Calculated properties

## O_i close to the Si(001)–HfSiO₄ boundary, 0.8 Å into the amorphous HfSiO4 from interface 2, the lower (001) face of Si against HfSiO4, bonded to 2 Hf at charge 0, bonded to 1 Hf + 1 Si at charge -2
TASK results
remark: one site in one model; shallow levels aren't counted; includes a wider rearrangement of the stack; the defect moves or rebonds away from this site; its depth differs with its charge
energetically favored charge state with EF at the VBM of silicon: 0.00 e
stable charge q with the Fermi energy at the bottom of the Si conduction band: -2 e

## H_i close to the Si(111)–Si₃N₄ boundary, site in a-Si₃N₄ at 1.3 Å from interface no. 2, coordinated by 1 N in the +1 state and by 1 N in the -1 state
TASK results
remark: one site in one model; shallow levels aren't counted; its rebonding leaves an atom further out short of a bond; the H stays a proton, with its electrons on the stack's own atoms
energetically favored charge state with EF at the VBM of silicon: 1 e
stable charge q with the Fermi energy at the bottom of the Si conduction band: -1 e